The reaction O-H* + O-AlMeCl* → (O)2AlCl* + CH4 (later ligand exchange; following O-H* + AlMe2Cl → O-AlMeCl* + CH4; the grafted Al is bonded to one O and one OH of the surface) on amorphous SiO2 with 4.1 OH per nm² (1.45 nm² cell) was studied in r2SCAN+rVV10 (remark: one patch of a glass that a learned potential made), where its Bader charge on the reacting O atom in the transition state equals -1.55 e, its Bader charge on the reacting H atom in the transition state equals 0.49 e, its Bader charge on the reacting Al atom in the transition state equals 2.52 e and its Bader charge on the reacting C atom in the transition state equals -0.73 e.